Computed values

Y6AsP2Te3 (C2/m) was studied in r2SCAN+rVV10, where its 4d orbital population per Y atom (occupied states) equals 2.1, its 4s orbital population per As atom (occupied states) equals 1.5, its occupied As 4s band centre relative to E_F equals -11.40 eV, its 4p orbital population per As atom (occupied states) equals 3.9, its occupied As 4p band centre relative to E_F equals -3.26 eV and its 3p orbital population per P atom (occupied states) equals 4.0.
Within r2SCAN meta-GGA, Sc2ZnSn2 (P4/mbm) is found to have a 5p orbital population per Sn atom (occupied states) of 3.3 and an occupied Sn 5p band centre relative to E_F of -3.19 eV.
CsRb2Tl3F6 (C2/m) was studied in r2SCAN meta-GGA, where its 6p orbital population per Tl atom (occupied states) equals 0.5, its occupied Tl 6p band centre relative to the VBM equals -2.61 eV, its 2p orbital population per F atom (occupied states) equals 5.7 and its occupied F 2p band centre relative to the VBM equals -2.02 eV.
Pr2Fe2Si2C (C2/m) was studied in r2SCAN meta-GGA, where its 5d orbital population per Pr atom (occupied states) equals 2.2, its 3d orbital population per Fe atom (occupied states) equals 6.8, its occupied Fe 3d band centre relative to E_F equals -2.44 eV, its 3p orbital population per Si atom (occupied states) equals 3.0, its occupied Si 3p band centre relative to E_F equals -2.78 eV and its 2p orbital population per C atom (occupied states) equals 3.2.
Within r2SCAN+rVV10, C6H6BNO4 (P21/c) is found to have a 2p orbital population per C atom (occupied states) of 2.9, an occupied C 2p band centre relative to the VBM of -4.03 eV, a 1s orbital population per H atom (occupied states) of 0.6, an occupied H 1s band centre relative to the VBM of -5.56 eV, a 2p orbital population per B atom (occupied states) of 1.3 and an occupied B 2p band centre relative to the VBM of -4.40 eV.
La2CoAl4Ge2 (I4/mmm) was studied in r2SCAN meta-GGA, where its 5d orbital population per La atom (occupied states) equals 2.3, its occupied La 5d band centre relative to E_F equals -2.53 eV, its 4f orbital population per La atom (occupied states) equals 0.2, its occupied La 4f band centre relative to E_F equals -1.81 eV, its 3d orbital population per Co atom (occupied states) equals 8.1 and its occupied Co 3d band centre relative to E_F equals -1.84 eV.
AgZnIn (P3m1) was studied in r2SCAN meta-GGA, where its 5p orbital population per In atom (occupied states) equals 2.4 and its occupied In 5p band centre relative to E_F equals -3.83 eV.
TiTa (P4/nmm) was studied in r2SCAN meta-GGA, where its 3d orbital population per Ti atom (occupied states) equals 2.9, its occupied Ti 3d band centre relative to E_F equals -1.13 eV, its 5d orbital population per Ta atom (occupied states) equals 4.1 and its occupied Ta 5d band centre relative to E_F equals -1.70 eV.